Computed values

| Crystal | Space group | System | Method | Theoretical widest gap near the Fermi level [eV] | Theoretical gap between filled and empty levels [eV] |
|---|---|---|---|---|---|
| Al3PAs2 | P3m1 | - | HSE06@PBE | 1.958 | 1.958 |
| Pb3ZrTi2O9 | P4mm | Ga dopant on a Pb site (GaPb) (site 2 of 3), 1/6 substitution | B3LYP | 0.460 | 0.000 |